Mo4W4Ta [I4/mmm, tetragonal] was studied in r2SCAN meta-GGA, where its formation energy equals -0.07 eV/atom.

molybdenum hexafluoride (MoF6) [P-31m, trigonal] (at 1 GPa) was studied in vdW-DF2, where its computed electronic band gap equals 3.64 eV.

Within GGA-PBEsol, Fe2VTiTa4 [P4/mmm, tetragonal] is found to have a density ρ of 13.07 g cm⁻³, a ⟨d_NN⟩ of 2.657 Å, a lattice parameter a of 3.058 Å, a cell parameter along the c axis of 12.70 Å and a mean V-site bond distance (CN = 14) of 2.845 Å.

Ge4RuP4 [P1, triclinic] (-1.5% uniaxial strain along [100]) was studied in GGA-PBEsol, where its m_h* (harmonic average over directions) equals 1.180 mₑ, its elastic strain energy equals 1.822 meV/atom and its uniaxial stress (tension positive) equals -2.088 GPa.

Measurements on CoCl2 (R-3m) find a bulk modulus of 22.9 GPa. Within optB88-vdW, cobalt chloride (CoCl2) [P-3m1, trigonal] is found to have a B_0 of 28 GPa.

Mn6Fe3Co2Ni [Cm] (+0.5% biaxial strain in the (001) plane) was studied in HSEsol, where its mean density of states in a window of roughly ±0.4 eV centred on E_F equals 0.825 states/eV per atom.

Mn2V [Fd-3m, cubic] was studied in MACE-MPA-0 (machine-learned potential), where its formation energy equals -0.14 eV/atom.

In2Er6N [Fm-3m, cubic] (on the lattice of La6In2N) was studied in GGA-PBEsol, where its spin polarization around the Fermi energy equals -93.98 % and its maximum local spin moment equals 2.423 μ_B.